Computed values

We ran r²SCAN on Zr$_{2}$ZnIn$_{3}$ (No. 65) and found that its volume per atom is 20.8 Å3/atom.
When Al$_{2}$Te$_{2}$IBr (No. 8) is calculated with r2SCAN+rVV10, the effective hole mass parallel to b is 0.39 mₑ, the hole effective mass at 19° from the normal to the ab plane is 2.6 mₑ and the hole effective mass m$_{h}$* at 19° from [100] is 4.5 mₑ.
We ran r2SCAN+rVV10 on PaHIBr (No. 160) and found that its R(450 nm) is 15 %, its R(550 nm) is 11 %, its R(633 nm) is 10 % and its R(650 nm) is 10 %.
When PdPt$_{3}$Se$_{8}$ (No. 166) is calculated with r2SCAN+rVV10, the g(E$_{F}$) is 0.062 per eV per atom.